First-principles data

Task: estimate the PBEsol at r2SCAN's lattice result for a vacancy of B next to interstitial H in BN (F-43m) (charge -2, C3v symmetry).
Answer: bond length H-N (at the defect) 1.079 Å and distance H···N (to the nearest acceptor that the defect's H faces) 1.926 Å

Q: What does collision-limit rate theory on PW6B95-D3(BJ)//ωB97X-D3(BJ) give for ZrF4 + H2O2 → Zr(OOH)F3 + HF (gas-phase protonolysis) (remark: the same calculation in ωB97M-V missed its lab check on rates; no saddle was found, and the real rate may be far lower)?
A: The log10 of an upper bound on the rate constant in cm³ molecule⁻¹ s⁻¹ (100 °C, high-pressure limit) is -13.4, the log10 of an upper bound on the rate constant in cm³ molecule⁻¹ s⁻¹ (200 °C, high-pressure limit) is -12.5, the log10 of an upper bound on the rate constant in cm³ molecule⁻¹ s⁻¹ (300 °C, high-pressure limit) is -11.9 and the log10 of an upper bound on the rate constant in cm³ molecule⁻¹ s⁻¹ (400 °C, high-pressure limit) is -11.5.